Nb2 Pb1 [I4/mmm, no. 139] / PET-OMat-S (machine-learned potential) (remark: without LO-TO splitting) / highest-frequency Γ mode without LO–TO splitting: 203 1/cm